Computed values

Sr<sub>4</sub>Cu<sub>3</sub>Ga intermetallic (space group Pmm2) was studied in r2SCAN meta-GGA, where its bare intraband plasma frequency ħω_p equals 3.44 eV, its lowest unscreened intraband plasma energy over electric-field directions equals 1.96 eV, its first (lowest) plasmon energy equals 9.84 eV, its Q<sub>LSP</sub> (−ε′/ε″) at 633 nm equals 0.62, its α<sub>s</sub> (opaque sample) equals 38 % and its visible transmittance T<sub>vis</sub> at a film thickness of 10 nm equals 45 %. Within r2SCAN meta-GGA, sodium zinc pyrophosphate (space group P4<sub>2</sub>/mnm) is found to have a CBM effective mass of 0.50 m0. HfZr2Sn2 (space group P4/mbm) was studied in r2SCAN meta-GGA, where its Hf 5d PDOS per atom integrated over occupied states equals 3.0, its E<sub>F</sub>-referenced center of mass of the occupied Hf 5d partial DOS equals -1.38 eV, its Zr 4d PDOS per atom integrated over occupied states equals 3.2, its E<sub>F</sub>-referenced center of mass of the occupied Zr 4d partial DOS equals -1.70 eV, its Sn 5s PDOS per atom integrated over occupied states equals 1.3 and its E<sub>F</sub>-referenced center of mass of the occupied Sn 5s partial DOS equals -8.09 eV. Within r2SCAN meta-GGA, W2O3(PO4)2 (space group Pnma) is found to have a band gap pressure coefficient of -1.9 meV/GPa, a calculated hydrostatic deformation potential of the gap (dE_g/dlnV) of 0.07 eV, a calculated slope of the minimum direct gap vs. ln(V/V<sub>0</sub>) of -0.38 eV and a bulk modulus of elasticity of 38.4 GPa. KPb2SbCl8 (space group P2/m) was studied in r2SCAN+rVV10 shifted to the HSE06 gap, where its refractive index n (λ → ∞) equals 2.02, its electronic contribution to the dielectric constant equals 4.06, its index of refraction at 589 nm equals 2.12, its Δn (long-wavelength limit) equals 0.049, its birefringence (λ = 589 nm) equals 0.057 and its ν<sub>d</sub> equals 13. Y2PS (space group R-3m) was studied in r2SCAN meta-GGA, where its S quadrupolar coupling constant C<sub>Q</sub> (absolute value) equals 1.28 MHz and its maximum sulfur nuclear quadrupole resonance (NQR) frequency equals 0.639 MHz. Within r2SCAN meta-GGA, V4SiC2 (space group Cmcm) is found to have a DOS at E<sub>F</sub> of 0.53 per eV per atom. Within r2SCAN meta-GGA, YNi2Sn2 (space group I4/mmm) is found to have a reflection dip wavelength λ<sub>dip</sub> of 650 nm and a reflectance at the local minimum of the reflection spectrum of 35 %. Within r2SCAN meta-GGA, Ti<sub>4</sub>CNS<sub>2</sub> (space group P-3m1) is found to have a rigidity modulus of 133 GPa, a tensile modulus of 324 GPa, a Poisson coefficient of 0.22, a volumetric mass density of 4.75 g/cm3, a bulk modulus of elasticity of 189 GPa and an elastic anisotropy (universal index) of 0.07. Within r2SCAN+rVV10, La<sub>3</sub>Te<sub>2</sub>S (space group C2/m) is found to have a real dielectric function ε<sub>1</sub>(633 nm) of 0.18 and an absorptive part ε<sub>2</sub> of the complex permittivity for 633 nm light of 2.9. weberite cadmium pyroantimonate was studied in r2SCAN shifted to the HSE06 gap, where its calculated energy difference ΔE (absorption onset minus band gap) equals 1.10 eV, its direct absorption onset at α = 10 μm⁻¹ equals 4.47 eV, its α<sub>direct</sub> at λ = 589 nm equals 0.00 per μm and its ideal solar conversion efficiency of a 0.5 micron thick PV cell without phonon-assisted absorption equals 1.0 %. Within r2SCAN+U shifted to the HSE06 gap, chromium tantalate (space group I4<sub>1</sub>md) is found to have an ordinary index n<sub>o</sub> at 589 nm (E ⊥ c) of 2.22 and a c-axis refractive index at 589 nm of 2.33. Ta<sub>6</sub>Mo<sub>2</sub>Rh intermetallic (space group C2/m) was studied in r2SCAN meta-GGA, where its average interband dielectric loss factor ε″ over the 800–2500 nm band equals 42. Within r2SCAN meta-GGA, La<sub>2</sub>Cu<sub>3</sub>Ga<sub>4</sub>Sn intermetallic (space group P-4m2) is found to have an avg. Bader charge (La) of 1.48 e, an avg. Bader charge (Cu) of -0.51 e, an avg. Bader charge (Ga) of -0.29 e and an avg. Bader charge (Sn) of -0.27 e. Within r2SCAN meta-GGA, gold indium oxide (AuInO<sub>2</sub>) (space group R-3m) is found to have a C11 of 185 GPa, a C12 of 82.2 GPa, a C13 of 113 GPa, a C33 of 351 GPa, a C44 of 15.6 GPa and a C14 of 1.1 GPa. Ca3Ag2Sn (space group P4/mmm) was studied in r2SCAN meta-GGA, where its reflectivity (450 nm) equals 45 %, its reflectivity (550 nm) equals 60 %, its reflectivity (633 nm) equals 68 % and its reflectivity (650 nm) equals 68 %. Within r2SCAN meta-GGA, Gd(SeO<sub>3</sub>)F (space group P-1) is found to have an avg. Bader charge (Gd) of 2.31 e, an avg. Bader charge (Se) of 2.10 e, an avg. Bader charge (O) of -1.20 e and an avg. Bader charge (F) of -0.80 e. Sc4AlC2S (space group P-6m2) was studied in r2SCAN meta-GGA, where its imaginary part of the interband dielectric function at 3 eV equals 8.8 and its imaginary part of the interband dielectric function at 5 eV equals 7.3. ordered CsSr<sub>0.5</sub>Ca<sub>0.5</sub>Cl<sub>3</sub> (space group Fm-3m) was studied in r2SCAN+rVV10, where its formation energy relative to the convex hull equals 17 meV atom⁻¹, its cohesive energy equals 4.04 eV atom⁻¹ and its volumetric mass density equals 3.04 g/cm3. Within r2SCAN+U, ordered Na<sub>0.5</sub>Li<sub>0.5</sub>FeSi<sub>2</sub>O<sub>6</sub> (space group C2) is found to have an electron effective mass m<sub>e</sub>* along the c direction of 16 m0. copper fluoride (Cu<sub>3</sub>F<sub>8</sub>) (space group P2<sub>1</sub>/c) was studied in r2SCAN meta-GGA, where its formation energy relative to the convex hull equals 20 meV atom⁻¹, its cohesive energy equals 3.39 eV atom⁻¹ and its volumetric mass density equals 4.43 g/cm3. La<sub>4</sub>PdIn<sub>3</sub> intermetallic (space group P4/mmm) was studied in r2SCAN meta-GGA, where its shortest La–Pd distance equals 3.17 Å and its shortest La–In distance equals 3.44 Å. As<sub>2</sub>P (space group P1) was studied in r2SCAN meta-GGA, where its calculated energy band gap equals 0.76 eV. NbFePt<sub>3</sub> intermetallic (space group C2/c) was studied in r2SCAN meta-GGA, where its average Bader volume per Nb atom equals 12.1 Å3, its average Bader volume per Fe atom equals 10.7 Å3 and its average Bader volume per Pt atom equals 17.7 Å3.